{"formula": "the gas-phase dissociative ionization e⁻ + Co(acac)(CO) → Co(acac)⁺ + CO + 2 e⁻", "case": "acac: acetylacetonato", "xc": "PBE0-D3(BJ)//ωB97X-D3(BJ)", "remark": "not checked against measurements", "minimum energy thermochemically required for the reaction at 0 K [eV]": 8.40}
{"formula": "freestanding (0001)-oriented film of wurtzite AlN (P63mc, 7 cation layers thick)", "case": "2×2 supercell, 3 × (OH⁻ on the +P face, H⁺ on the −P face), 1 Lu_Al per 33 Å² cell in the outermost −P cation layer", "xc": "one-shot HSE06 on r2SCAN+rVV10 orbitals and geometries", "remark": "the same calculation in r2SCAN+rVV10 missed its lab check", "energy change on moving Lu from the film's middle to the site, negative if favorable [eV per Lu]": 0.085}
{"formula": "the reaction SiFN(CH3)2* → N(CH3)2* + SiF* on Si-terminated HfSi(210) (axes b < c < a)", "xc": "harmonic transition-state theory on r2SCAN+rVV10//rev-vdW-DF2", "remark": "the same calculation in rev-vdW-DF2 missed its lab check on barriers; the saddle has no imaginary mode on a rigid slab", "log₁₀ of the forward rate constant kf (s⁻¹) at 200 °C": 1.8, "log₁₀ of the forward rate constant kf (s⁻¹) at 300 °C": 4.0, "log₁₀ of the forward rate constant kf (s⁻¹) at 400 °C": 5.6, "log10 of the reverse rate constant in s⁻¹ at 300 °C, per site at unit coverages": 11.2}
{"formula": "bare Cu2O(111)", "case": "O atom (in C4H10AlO; bonded to C and Al) of reacted AlMe2(OiPr) (split into C4H10AlO (on Cu and O) and CH3 (on O)), coverage 0.81 per nm²", "xc": "HSE06 ΔSCF on r2SCAN+rVV10 geometries", "remark": "its lab check passed, but had no case like this; another termination may be more stable; the surface is metastable, as it has a lower form; includes a rearrangement of the slab; other products may be lower", "binding energy Eb of the oxygen 1s level with respect to the vacuum level of the surface without adsorbates (calibrated to one measured line) [eV]": 536.11, "O 1s binding energy shift relative to the substrate peak [eV]": 0.44}
{"formula": "amorphous phase of In-Ga-Zn-O with 1:2:1 cation stoichiometry", "case": "O atom (bonded to 1 Ga and 3 Zn; 3.26 Å from the defect) at an O vacancy (charge 0; the missing O was bonded to 2 Ga and 2 Zn; nearest metals Ga at 1.3 Å, Zn at 1.8 Å, Zn at 2.0 Å, Ga at 2.4 Å and Ga at 3.2 Å)", "xc": "LAK on r2SCAN geometries", "remark": "such values missed their lab check; a learned potential made the glass; includes a lasting rearrangement of the glass", "¹⁷O C_Q [MHz]": -2.98}
{"formula": "ruthenium-doped 2H-MoS2 (P63/mmc) at a doping level of 7.7×10²⁰ atoms/cm³ (4.17% Mo-site substitution)", "case": "bulk layered material, dopants in the neutral charge state, periodically repeated, pristine-host r2SCAN+rVV10 cell, C2v (mm2) point symmetry at the dopant site, without SOC", "xc": "HSE06 on r2SCAN+rVV10 geometries", "remark": "not checked against measurements; another form is close in energy, and other methods may prefer it", "K conduction valley energy referenced to the CBM in the undoped host [eV]": 0.001, "variation with doping of Ec,K − E_CBM [eV]": -0.057}
{"formula": "amorphous In-Zn-O with In:Zn = 1:3", "case": "O atom (bonded to 3 In and 1 Zn at 2.05 to 2.23 Å), quenched, defect-free, sample ID 6", "xc": "LAK on r2SCAN geometries", "remark": "such values missed their lab check; a learned potential made the glass", "¹⁷O C_Q [MHz]": 3.44}
{"formula": "copper dialuminide", "sg": "#140", "case": "pair of substitutional manganese (replacing copper) and interstitial oxygen atoms, θ phase, 96-atom host supercell", "xc": "RPBE on rescaled r2SCAN geometries", "remark": "not checked against measurements; the functionals find different magnetic states", "binding energy Eb in the most energetically favorable arrangement identified (positive values indicate attraction) [eV]": 0.083}
{"formula": "zinc-blende InP", "sg": "F-43m", "case": "Mn on In's site, charge -1, spin 5/2, about Td symmetry", "xc": "HSE06", "total net spin on indium atoms [electrons]": 0.15, "total net spin on manganese atoms [electrons]": 4.70, "total net spin on phosphorus atoms [electrons]": 0.15}
{"formula": "MgAl2O4 spinel", "sg": "Fd-3m", "case": "Sr on Mg's site", "xc": "DD-RSH-CAM", "remark": "a charge may not be stable; the host's gap may be too wide", "ε(2+/+) − Ev [eV]": 1.77, "Ec − ε(2+/+) [eV]": 7.47, "ε(+/0) − Ev [eV]": 1.78, "Ec − ε(+/0) [eV]": 7.46}
{"formula": "sapphire (aluminum oxide)", "case": "Be dopant on an Al site (Be_Al), charge +2, C3 symmetry, local vibrational mode: the only one, 2-fold degenerate", "xc": "RPBE at r2SCAN's lattice", "remark": "its lab check passed, but had no case like this; the ground state's spin is unsure; may lie within the host's longitudinal optical band", "harmonic wavenumber ν̃ [cm⁻¹]": 914}
{"formula": "zinc telluride", "case": "Sb dopant on a Zn site (Sb_Zn), lowest-energy structure taken separately for each charge", "xc": "DD-r2SCAN", "remark": "not checked against measurements", "relaxation volume in charge state 0 [Å^3]": 23.9, "slope of the defect formation energy versus biaxial strain in the (001) plane (tensile positive) for charge state 0 [meV/%]": -69, "minimum ∂E_form/∂ε over orientations, uniaxial tension along [110] with lateral relaxation, charge state 0 [meV/%]": -46, "strain derivative of the defect formation energy for uniaxial stress along [110] (tensile strain positive), charge state 0, maximum over defect orientations [meV/%]": -22}